DFT results

LaMoO4 [I41/a] | r2SCAN (remark: doubtful) | mean electron mass: 2.21 electron masses
CsGeO6Cl [P312], +1.6% uniaxial strain along [11-20] | optB88-vdW | mean electron mass: 0.65 electron masses
Pb5CdS2Se4 [P1], on the lattice of CdHg5S2Se4 | PBEsol | mean electron mass: 0.30 electron masses
Ga2BN3 [Imm2] | GAM | mean electron mass: 0.26 electron masses
TaRbCl6 [C2/m] | vdW-DF-C09 (remark: doubtful) | mean electron mass: 1.42 electron masses
C24H16S2 [P21/c], at 0.5 GPa | r2SCAN+D3(BJ) | mean electron mass: 1.92 electron masses
pre-perovskite lead titanate [I4/m], at 20 GPa | r2SCAN | mean electron mass: 1.00 electron masses
wolframite-type gallium tantalate, +3% biaxial strain in the (001) plane | SG4 | mean electron mass: 0.91 electron masses